DFT results

HfO2 (P42/nmc), (100) surface, 9.0 Å film
functional: PBE
electron affinity: 1.93 eV
measured: HfO2 (phase not stated): electron affinity = 2.7 eV

BaC2N2S2 (C2/c, monoclinic)
functional: HSE06@PBE
theoretical widest gap near the Fermi level: 5.099 eV
theoretical gap between filled and empty levels: 5.099 eV

InGa2Al3Te6, sheet
functional: revPBE
theoretical band gap: 1.76 eV

GaIn5Se6 (Cm, monoclinic)
functional: PBE+D3(BJ)
lattice constant a: 16.69 Å
lattice constant b: 3.988 Å
lattice constant c: 12.36 Å
density: 5.429 g/cm³
mean distance to the nearest neighbour: 2.612 Å
β of the conventional cell: 123.8 °

Pt3Au (Pm-3m)
functional: EAM (force field)
shear modulus (Hill average): 47.36 GPa
Young's modulus (Hill average): 130.2 GPa
energy of mixing from Pt and Au in the Fm-3m structure: 65.53 meV/atom
Poisson's ratio (Hill average): 0.375
longitudinal speed of sound in a polycrystal: 3.429 km/s
transverse speed of sound in a polycrystal: 1.534 km/s

Ru5Ni (Pmn21), (100) surface, 4.1 Å film
functional: r2SCAN+rVV10
work function: 4.46 eV

Rb4VS4 (P-43m), neutral V vacancy, 36-atom cell
functional: PBE
mean outward shift of the defect site's first shell of neighbours: 0.854 Å
largest shift of a host atom: 0.854 Å

Co4WTa (P-6m2, hexagonal)
functional: WC
remark: doubtful: it includes the strain energy of another functional's geometry
formation energy: -0.15 eV/atom